First-principles data

Formula  Symmetry  Method  Remark  E_f [eV atom⁻¹]
YAlCl₆  C2  optB88-vdW  -  -2.2
SrHfAs₂O₈  P3̄m1  TM  -  -2.2
PbSn₃Se₄  Cmmm  DFT (PBEsol)  -  -0.5
LiBiF₄  I4₁/amd  SevenNet-l3i5 (machine-learned potential)  -  -2.6
ordered Hg₀.₅Zn₀.₅Se₀.₅S₀.₅  Cc  WC  doubtful: it includes the strain energy of another functional's geometry  -0.5
Rb₄AuI₂Cl  P2/m  MACE-MPA-0+D3(BJ) (machine-learned potential)  -  -1.5
Cd₂Zn₅O₇  R3m  DFT (LDA)  doubtful: it includes the strain energy of another functional's geometry  -1.5
KNaS2O5  P21/m  DFT (PBEsol)  -  -1.6
ZrGaAl  P4/nmm  MACE-MPA-0 (machine-learned potential)  -  -0.5
Zr2AlSi2  Immm  DFT (PBEsol)  -  -0.8
Ge4S5O3  P1  DFT (r2SCAN)  -  -0.8
YScZnNi  F4̄3m  SCAN  doubtful: it includes the strain energy of another functional's geometry  -0.4